1. CVMo (P2/m): r²SCAN atomic volume 11.6 A^3/atom
2. InBi2Te (P-1): LDA electronic density of states near the Fermi level (within about 0.4 eV) 0.316 states/eV per atom
3. Al4PAsSb2 (Amm2): HSE03 conduction-band effective mass 0.21 m₀
4. Zr3NbC2N2 (P-6m2): LDA atomic volume 11.7 A^3/atom
5. GaAl2PAs2 (I-4m2), +1% uniaxial strain along [001]: DD-r2SCANH calculated smallest valence-to-conduction band gap at the same k-point 2.337 eV
6. AlIn2Se2S2 (C2/m): AM05 electronic density of states near the Fermi level (within about 0.2 eV) 0.228 states/eV per atom
7. Cu2Ga2Te3S (C2): r²SCAN atomic volume 24.9 A^3/atom
8. Zn2Hg2SSeTe2 (Fmm2): GGA-PBEsol compression modulus 53 GPa